Computed values

orthorhombic Y2BeO4 [Pnma, orthorhombic] (temperature: 300) was studied in HSE06, where its κL along c at 300 K (HSE06, phonon BTE) equals 3.64 W/m-K. Within r2SCAN, Sr3Zn3Al [C2/m] is found to have an enthalpy of formation of -0.23 eV/atom. Within rev-vdW-DF2, TaTe4I [P-1] is found to have a crystallographic density Dx of 7.02 g/cm³ and a formation energy with respect to competing phases of -9 meV atom⁻¹. tetragonal In2S3 (indium(III) sulfide) [I4_1md, tetragonal] was studied in a fit to the RPA's screening (on r2SCAN's bands), where its inverse screening length equals 1.16 Å⁻¹. the hexagonal CuSb(11-22) surface [P6_3/mmc, hexagonal] was studied in r2SCAN+rVV10, where its surface energy equals 0.85 J/m^2. Within an optimally tuned hybrid (PBE-based), cubic Mg3HgSe4 [P-43m, cubic] is found to have an optimally tuned short-range exact-exchange fraction of 35.8 % and a position variance ⟨r²⟩ − ⟨r⟩² of the tuning Wannier function of 3.14 Å². Within G0W0 with spin-orbit coupling, rhombohedral InAlSb2 [R3m, rhombohedral] is found to have a calculated band-gap energy of 0.97 eV. Within r2SCAN, monoclinic TmMg3Au2 [P2_1/c, monoclinic] (nonmagnetic calculation) (remark: 4f levels left out) is found to have a calculated band-gap energy of 0.00 eV. the orthorhombic Zr2CuGe4(171) surface [Cmcm, orthorhombic] was studied in r2SCAN, where its surface energy equals 1.45 J/m^2. rhombohedral GaAl7O12 [R-3, rhombohedral] was studied in r2SCAN, where its crystallographic density Dx equals 4.33 g/cm³, its formation energy with respect to competing phases equals 8 meV atom⁻¹ and its cohesive energy (E_coh) equals 6.25 eV/atom. orthorhombic CuHg2AlTe4 [Pmn2_1, orthorhombic] was studied in Boltzmann equation in the hybrid HSE06, where its ratio of coherences' conductivity κC to total lattice thermal conductivity at 300 K (Boltzmann equation, HSE06) equals 5.58 %, its ratio of the largest to the smallest principal lattice thermal conductivity at 300 K calculated with the HSE06 hybrid functional equals 1.47, its smallest eigenvalue of the HSE06 κl tensor at 300 K equals 1.14 W/m-K, its mean fractional phonon linewidth ⟨Γ/ω⟩ at T = 300 K from HSE06 equals 3.6 % and its orientationally averaged κph at T = 300 K from the BTE with HSE06 force constants equals 1.43 W/m-K. cubic Hg3CdTe4 [P-43m, cubic] was studied in Meep, on r2SCAN+rVV10, where its extinction ratio of the wire grid at 365 nm equals 16.6 dB and its transmittance of the wire-grid polariser at a wavelength of 365 nm equals 70 %.